formula, symmetry, case, method, remark, result
alpha-Ga₂O₃, R-3c, Rh-for-Ga substitution (Rh_Ga), DFT (r2SCAN), the spin is unsure, "unpaired-electron count n_unp at a net charge of +3 3; unpaired-electron count n_unp at a net charge of +2 2; unpaired-electron count n_unp at a net charge of +1 1; unpaired-electron count n_unp at a net charge of 0 0.0; Rh site-projected magnetic moment inside the PAW augmentation sphere, defect charge +3 1.31 μB; Rh site-projected magnetic moment inside the PAW augmentation sphere, defect charge +2 1.09 μB"
ZrHfO₄, Cmmm, Cu-for-Zr substitution (Cu_Zr), DFT (r2SCAN), the spin is unsure, "unpaired-electron count n_unp at a net charge of +3 0.0; unpaired-electron count n_unp at a net charge of +2 1; unpaired-electron count n_unp at a net charge of -1 2; unpaired-electron count n_unp at a net charge of -2 1; unpaired-electron count n_unp at a net charge of -3 0.0; Cu site-projected magnetic moment inside the PAW augmentation sphere, defect charge +2 0.63 μB"
CdI2-type HfS₂, -, Ir-for-Hf substitution (Ir_Hf), r2SCAN+rVV10, the spin is unsure, unpaired-electron count n_unp at a net charge of 0 1; unpaired-electron count n_unp at a net charge of -1 0.0
stibnite Sb₂S₃, -, Ti interstitial (Tiᵢ), r2SCAN+rVV10, the spin is unsure; a lower state may be missing; the guest may have taken a host atom's site, unpaired-electron count n_unp at a net charge of 0 0.0; unpaired-electron count n_unp at a net charge of -2 0.0